compound  space group  case  theory  remark  result
monoclinic HfO2  P21/c  vanadium (V, which isn't a vacancy) on Hf's site, charge 0, spin 1/2, about C1 symmetry, nucleus: O with 1 V at 1.84 Å and 2 Hf at 2.14 to 2.18 Å, 1.84 Å from the atom with the most spin  HSE06  -  isotropic ¹⁷O hyperfine constant A_iso 7.49 MHz; ¹⁷O dipolar hyperfine coupling T (A∥ = a_iso + 2T) -6.22 MHz; ¹⁷O quadrupolar coupling constant CQ -2.65 MHz; EFG asymmetry parameter η 0.86; spin-up minus spin-down electron count in the atom's Voronoi cell -0.013 electrons; s-projected spin magnetization within the atom's PAW sphere -0.001 electrons
Cl-terminated Si0.5Ge0.5(100)-(2×1) (one Cl per dimer atom)  -  C atom (in C2H6Ga; bonded to 3 H and Ga; one of 2 alike) of reacted GaMe3 (split into C2H6ClGa (with Cl from the slab, on Cl) and CH3 (on Ge)), coverage 0.82 per nm²  r²SCAN ΔSCF on r²SCAN+rVV10 geometries  its lab check passed, but had no case like this; one random arrangement of the alloy; other products may be lower  C 1s core-level binding energy (CLBE, from the surface's pre-adsorption vacuum level, aligned to one measured peak) 289.10 eV
intermediate in the aqueous cleavage of the Si-H bond of SiH2(GeH3)-H (a cluster model of SiGe) by HF2⁻ with NH4⁺  -  3 further explicit waters, etchant at 1 mol/L, its parts already together, associative path; at this point: adduct  ωB97M-V/SMD//B3LYP-D4  -  Si–H(leaving group) Wiberg bond index 0.90; IAO charge on the central Si atom 0.72 e; net atomic charge of the leaving H from IAO population analysis -0.19 e; Wiberg bond index of the newly formed Si–F bond 0.32
V_O defect in the vicinity of the interface between a-Al2O3 and the (001) surface of SnO  -  6.0 Å into the amorphous Al2O3 from interface 1, total charge +1, reaction: H in the O vacancy → the vacancy + H on a nearby anion  r²SCAN+rVV10  one path at one site in one model; only H's modes are counted; not checked against measurements  ZPE correction to Ea,fwd with ordinary hydrogen (protium) -0.062 eV; ZPE correction to the forward barrier (D) -0.044 eV; zero-point contribution to the barrier of the back reaction with hydrogen -0.143 eV; zero-point correction to the reverse barrier with deuterium -0.101 eV; ZPE correction to the reaction energy (H) 0.081 eV; zero-point energy correction to the reaction energy, with deuterium 0.057 eV
the aqueous cleavage of the Si-O bond of Si(OH)2F-OH by HO2⁻ (keeping its O-O bond)  -  3 further explicit waters, etchant at 1 mol/L, associative path  LC-ωPBE-D3(BJ)/SMD//B3LYP-D4  this method missed its lab check  activation free energy at 25 °C (largest rise from the reactants or any earlier minimum) 57.5 kJ mol⁻¹; common logarithm of the transition-state theory (TST) rate per bond per second in 1 molar etchant at 25 °C 2.7
SiO2(101) (α-cristobalite, single SiOH: 4.9 nm⁻²)  -  C atom (in C3H9O4Si; bonded to 3 H and C) of the adsorbed product of the step O-SiHMe(OEt)* + O3 → O-SiH(OEt)(OOOMe)* (earlier: SiHMe(OEt)2 binds at O-H and loses OEt as EtOH), coverage 0.61 per nm²  r²SCAN on r²SCAN+rVV10 geometries  the product may have lower forms  ground-state q_Bader(C) -0.04 e; C Bader charge (core-hole state, incl. hole charge) -1.12 e; Bader electron gain ΔN of the adsorbate in response to core ionization (overestimates the transferred charge) 0.06
Nb at the coincidence interface of Ru(0001) with Si-terminated 3C-SiC(111)  -  one solute atom per 0.76 nm², matched at 4:3 surface cells, rotated by 30°, SiC strained by 1.4% and 1.4%  RPBE  not checked against measurements; an idealized interface, with no sites tried inside the SiC  segregation energy at the most stable site, relative to a substitutional site in bulk Ru (negative = favorable segregation) -0.91 eV
HZO  Pc, no. 7  N interstitial, net spin 0 μB at charge +1 and 1 μB at charge 0  HSE06  one vibration describes it poorly; from an extrapolated curve; such values missed their lab check  electron–phonon coupling strength (Huang–Rhys factor) in charge state 0, from the geometry of charge state +1 110
bare Mo(110) surface  -  band of the symmetric stretch of H bonded to Mo and Si (mixed with the antisymmetric stretch of H bonded to Mo and Si; 2 modes per cell) at the reacting site after the step SiH3(NiPr2) → SiH3* + NiPr2*, 1.1 nm² cell  rev-vdW-DF2  such values missed their lab check in r2SCAN+rVV10; the product may have lower forms  harmonic vibrational frequency (intensity-weighted average) 1482 1/cm
SnO2 glass  -  one Ar atom, at one cell's lowest site, centred 1.93 Å from the nearest atom of the undisturbed glass, closest contact Ar to O 2.56 Å  r²SCAN on r²SCAN+rVV10 geometries  not checked against measurements; a learned potential made the glass  gas insertion energy E_ins (w.r.t. the free gas, negative for binding) 2.49 eV
vapor-phase oxidative insertion of the acetylacetonate complex Rh(acac) into HF yielding RhH(acac)F  -  acac: acetylacetonate  ωB97M-V//ωB97X-D3(BJ)  this method missed its lab check on transition metals' reaction enthalpies; a ground state's spin is unsure  molar reaction enthalpy ΔrH at T = 298 K -76.9 kJ mol⁻¹; Gibbs free energy change for the reaction at 100 °C and 1 bar -20.9 kJ mol⁻¹; Gibbs free energy change for the reaction at 200 °C and 1 bar -5.7 kJ mol⁻¹; Gibbs free energy change for the reaction at 300 °C and 1 bar 9.4 kJ mol⁻¹; Gibbs free energy change for the reaction at 400 °C and 1 bar 24.4 kJ mol⁻¹
4H-silicon carbide  -  Ti substituting for Si paired with Mg substituting for Si, 4H polytype, charge 0, spin 1, on the quasi-cubic site of Si and the quasi-cubic site of Si, about C1 symmetry, nucleus: Si with 4 C at 1.85 to 1.88 Å, 1.85 Å from the atom with the most spin  DD-PBE0 on HSE06 geometries  the ground state is unsure  spin-up minus spin-down electron count in the atom's Voronoi cell 0.002 electrons
monoclinic gallium oxide  -  Ca substituting for Ga paired with Al substituting for Ga, charge +1, spin 1, on the Ga site with 6 O at a mean 2.00 Å and the Ga site with 6 O at a mean 2.00 Å, about C1 symmetry, nucleus: Ga with 4 O at 1.80 to 1.90 Å, 1.9 Å from the atom with the most spin  r²SCAN on HSE06 geometries  the isotropic part lacks core polarization; in a test radical the isotropic part was over 25% off the all-electron value  isotropic hyperfine parameter a(⁶⁹Ga) -38.6 MHz; axial hyperfine coupling constant b of ⁶⁹Ga (with A∥ = a + 2b) 0.82 MHz
pristine Co(0001)  -  Si atom (in C3H9Si; bonded to 3 C, and to 3 Co of the surface) of the adsorbed product of the step SiHMe3 → SiMe3* + H*, coverage 1.19 per nm²  r²SCAN ΔSCF on r²SCAN+rVV10 geometries  its lab check passed, but had no case like this; the product may have lower forms  Si 2p3/2 core-level binding energy relative to EF (calibrated against one experimental peak) 99.44 eV
wurtzite aluminum nitride  P63mc, no. 186  Zr substituting for Al paired with Si substituting for Al, charge 0, spin 1, about C1 symmetry, nucleus: Si with 4 N at 1.71 to 1.79 Å, part of the defect, 3.2 Å from the atom with the most spin  r²SCAN on HSE06 geometries  the isotropic part lacks core polarization  isotropic HFCC of ²⁹Si -26.5 MHz; ²⁹Si anisotropic hyperfine parameter b (with A∥ = a + 2b) 0.88 MHz
gas-phase dissociation LaEt2(OH)⁻ → LaEt(OH)⁻ + C2H5  -  -  ωB97M-V//ωB97X-D3(BJ)  not checked against measurements  dissociation energy D_0 2.26 eV
wurtzite zinc oxide  -  Na substituting for Zn paired with Li substituting for Zn, charge -1, spin 1/2, about C1 symmetry, nucleus: Zn with 4 O at 1.94 to 2.01 Å, 2.01 Å from the atom with the most spin  r²SCAN on HSE06 geometries  -  zinc-67 nuclear quadrupole coupling constant (NQCC) 8.57 MHz; spin-up minus spin-down electron count in the atom's Voronoi cell 0.015 electrons
hydroxyl-covered (0001) face of alpha-Al2O3 bearing 15.3 bridged OH groups per square nanometre  -  surface O atom (bonded to 2 Al, and to Al of the adsorbate; 0.1 Å below the adsorbate-free surface's top heavy atom; one of 2 alike) beside the adsorbed product of the step O-H* + O-AlMe2* → (O)2AlMe* + CH4 (earlier: AlMe3 monomer binds at O-H and loses Me as CH4), coverage 0.73 per nm²  PBEsol ΔSCF on r²SCAN+rVV10 geometries  its lab check passed, but had no case like this; the product may have lower forms  O 1s core-level binding energy (CLBE, from the surface's pre-adsorption vacuum level, aligned to one measured peak) 534.17 eV; ΔEB(O 1s) relative to the substrate line -0.17 eV
glassy phosphosilicate network of composition Si32P4O74 with 0.125 P atoms per Si  -  reaction P=O + H2 → P(H)-OH of one molecule with one P=O bond, at one 1.45 Å bond picked as typical, with the attacked P bonded to O at 1.45, O at 1.57, O at 1.58 and O at 1.58 Å, and the double bond's O to 1 P, with the molecule beside it, before it reacts  r²SCAN+rVV10  the glass is a bond-switching model  P–O separation, attacked P to the O of the double bond 1.45 angstrom; distance between the attacked P and the attacking H of the molecule 4.60 angstrom; distance between the attacking H of the molecule and the transferred H 0.75 angstrom; r(O···H), double-bond O to transferred H 5.34 angstrom
β-Si3N4(0001) (NH2: 6.0 nm⁻², NH: 6.0 nm⁻²)  -  band of the free N-H stretch of hydrogen-bonded NH2 bonded to Si (the lower in wavenumber of 2 such; one mode per cell) at the reacting site after the step N-HfCl(NH2)2* + NH3 → N-Hf(NH2)3* + HCl (earlier: HfCl4 binds at N-H and loses Cl as HCl, then NH3 replaces the grafted group's Cl with NH2, releasing HCl (twice)), 1.5 nm² cell  r²SCAN+rVV10  such values missed their lab check in r2SCAN+rVV10; the product may have lower forms; rough for a hydrogen-bonded group  band position with Morse anharmonic correction 3363 1/cm
MgO  Fm-3m  interstitial Co, in the lowest form on its migration path  PBEsol  a rival form or path lies close; the supercell may bias an open shell's anisotropy; not checked against measurements  lowest principal value of the elastic dipole tensor for q = +1, EF = E_VBM (positive = expansive) 21.9 eV; median eigenvalue of Pij for q = +1 and EF = Ev (positive = lattice expansion) 22.5 eV; largest eigenvalue of the defect force-dipole tensor at charge +1, with the Fermi level at the valence band edge (positive when the defect expands the lattice) 22.5 eV
indium arsenide  F-43m, no. 216  under a constant hydrostatic pressure of 4 GPa, in tension along [111], other stresses relaxed, stress and strain counted from the hydrostatic state  r2SCAN  -  transverse strain perpendicular to the loading direction and to [1-10] at 1% tensile strain -0.3 %; transverse strain perpendicular to the loading direction and to [1-10] at 2.5% tensile strain -0.7 %; transverse strain perpendicular to the loading direction and to [1-10] at 5% tensile strain -1.3 %; transverse strain perpendicular to the loading direction and to [1-10] at 7.5% tensile strain -1.8 %; transverse strain perpendicular to the loading direction and to [1-10] at 10% tensile strain -2.3 %; transverse strain perpendicular to the loading direction and to [1-10] at 12.5% tensile strain -2.7 %
Ti2CN  I41/amd, no. 141  Zr–vacancy pair moving on the Ti sublattice, an ordered alloy  r2SCAN  this method missed its lab check  activation energy of diffusion at a fixed vacancy concentration 4.52 eV
O vacancy with added NH near the interface of amorphous La2O3 on amorphous SiO2  -  1.8 Å into the amorphous La2O3 from interface 1  HSE06  one site in one model; shallow levels aren't counted; the passivant doesn't stay bonded at the defect; includes a wider rearrangement of the stack; a more oxidized form may be more stable; its depth differs with its charge  preferred charge state for a Fermi level at the valence band top of amorphous La2O3 6 e; q at EF = E_CBM of amorphous La2O3 -2 e
reaction Pt(MeCp)* + O* → Pt(cyclo[C(CH2)CHCHCHCH])* + OH* on Pt(111)  -  -  r²SCAN+rVV10//rev-vdW-DF2  the same calculation in rev-vdW-DF2 missed its lab check; the barrier may be too low, as DFT didn't follow the whole path  energy barrier measured from the isolated adsorbed reactants 1.05 eV
wurtzite GaN co-doped with Sr (12.5% of cation sites) and Ge (12.5% of cation sites)  -  stress-free, one quasi-random Ga36Sr6Ge6N48 cell, lowest unconstrained path found for polarization reversal in 48 formula units  HSE06 on r²SCAN+rVV10 geometries  not checked against measurements  energy barrier for polarization reversal 87.2 meV per formula unit
SiO2 on Si0.5Ge0.5(001) strained to Si  -  Si atom (bonded to 3 O at 1.62 to 1.66 Å and 1 Si at 2.47 Å; 1.3 Å from the defect's centre; 5.6 Å into the amorphous SiO2 from the interface) at an O vacancy (charge 0; 5.6 Å into the amorphous SiO2 from the interface) in a stack  r²SCAN ΔSCF on HSE06 geometries  atoms' shifts narrowly missed their lab check; one small model of the interface; the alloy is an ordered stand-in; the frozen core made Si's shifts 12% too large in test molecules  ΔEB(Si 2p) relative to the same atom in the defect-free system -0.62 eV
amorphous LaAlO3  -  one N2 molecule, at one cell's bottleneck, centred 1.44 Å from the nearest atom of the undisturbed glass, closest contact N to O 2.56 Å  r²SCAN+rVV10  not checked against measurements; a learned potential made the glass; bonds of the glass change; what the saddle joins is unconfirmed; the barrier is only a lower bound for its path; a lower path may be missing; counted from a lower form of the glass; the top is approximate, as no saddle converged  activation energy for diffusion, from the most stable site to the top of the easiest path through the glass 2.41 eV
carbon  Fd-3m, no. 227  H interstitial paired with Mg on a lattice site, charge 0, Cs symmetry, atom: the defect's Mg, with 1 H and 10 C as neighbours  r2SCAN  may depend on the cell's size and k-points  Einstein frequency along the stiffest axis (all other atoms fixed) 694 1/cm; single-atom vibrational frequency along the axis of intermediate stiffness with all other atoms frozen 691 1/cm; Einstein wavenumber along the softest principal axis (all other atoms fixed) 405 1/cm
a shorted capacitor of wurtzite AlN (0001) between Pt(111) electrodes  -  8 cation planes thick, fcc Pt strained to fit the film, abrupt single-domain model, with 2/3 N added for each outermost cation at its top interface, polarized toward the top interface  PBEsol with a finer k-mesh on r²SCAN+rVV10 geometries  not checked against measurements; an electrode reconstructed; an electrode reconstructed in the reference capacitor; includes any change in the interface's reconstruction  excess-N formation energy E_f relative to the stoichiometric interface (μN from N2 at 0 K, uncorrected) 0.97 eV per N added
titanium disilicide  Fddd, no. 70  W randomly substituted for Ti, 6.2 per 100 lattice sites, or 19% of the Ti sites, atoms at rest, averaged over directions  r²SCAN + Kubo-Greenwood on PBEsol geometries  the extrapolation to zero broadening is over 20% unsure  residual resistivity ρ0 36.6 μΩ·cm; ratio of residual resistivity ρ0 to defect content 5.9 μΩ cm per % of sites
Sn(OH)3-OSi(OH)3 + HF2⁻ reaction in water (Sn–O bond breaking, Sn silicate cluster model)  -  3 further explicit waters, etchant at 1 mol/L, a path on which the metal first binds the new group  LC-ωPBE-D3(BJ)/SMD//B3LYP-D4  this method missed its lab check; the metal has fewer neighbors than in many solids, so may react far more easily than its film; the metal may hold too few waters; ωB97M-V's barriers on metals are below measured ones; forms with a further bridge, which can be much lower, were left out  common logarithm of the transition-state theory (TST) rate per bond per second in 1 molar etchant at 25 °C 4.5